First-principles data

SiSn (space group P6₃mc, No. 186) was studied in HSE06+D3, where its heat of formation equals 0.2 eV atom⁻¹.